{"compound": "tetragonal Ga2Se2Te", "space_group": "#109", "method": "r²SCAN", "computed smallest direct gap [eV]": 2.183}
{"compound": "W2FePt9", "space_group": "P4/mmm", "method": "PET-OMat-S (machine-learned potential)", "elastic constant C44 [GPa]": 112.1, "Poisson's ratio (Hill average)": 0.337, "longitudinal speed of sound in a polycrystal [km/s]": 4.259, "transverse speed of sound in a polycrystal [km/s]": 2.114, "elastic Debye temperature [K]": 283.9}
{"compound": "monoclinic Ge3SnC4", "space_group": "#6", "method": "TM", "remark": "doubtful: it includes the strain energy of another functional's geometry", "formation energy [eV/atom]": 0.81}
{"compound": "orthorhombic ScSiGe", "space_group": "#63", "method": "SOGGA", "remark": "doubtful", "density of states within about 0.2 eV of the Fermi level [states/eV per atom]": 0.378}
{"compound": "Ge", "method": "r²SCAN", "bulk modulus [GPa]": 71, "expt.": "bulk modulus 77 GPa (diamond structure, single crystal)"}
{"compound": "tetragonal NiCu3Ti12", "space_group": "#139", "method": "MACE-MPA-0 (machine-learned potential)", "volume [Å³/atom]": 15.7}
{"compound": "hexagonal CaSrNI", "space_group": "#187", "method": "PET-OMat-S (machine-learned potential)", "remark": "without LO-TO splitting", "highest zone-center phonon frequency [cm-1]": 420}
{"compound": "hexagonal Mg3Ni2Y", "space_group": "#191", "method": "HSE06", "formation energy [eV/atom]": -0.14}
{"compound": "tetragonal TlCuTe2", "space_group": "#115", "method": "PBEsol", "shear modulus (Hill average) [GPa]": 16.25, "Young's modulus (Hill average) [GPa]": 43.58, "elastic constant C11 [GPa]": 70.28, "elastic constant C12 [GPa]": 27.47, "elastic constant C13 [GPa]": 39.11, "elastic constant C33 [GPa]": 59.20}
{"compound": "C51H33Cl3O4S4", "space_group": "P1", "method": "HSE06+D3", "computed smallest direct gap [eV]": 3.541, "hole mass (harmonic mean over directions) [m_e]": 4.075}
{"compound": "triclinic C14H14N4O6", "space_group": "#2", "system": "1 GPa", "method": "MS0", "computed band gap [eV]": 2.48}
{"compound": "cubic Fe", "space_group": "#225", "method": "PBEsol+SOC", "remark": "doubtful", "largest spin moment on one atom [μB]": 0.415, "expt.": "Fe (γ, Fm-3m): ordered moment 0.7 μB (for Fe, neutron diffraction)"}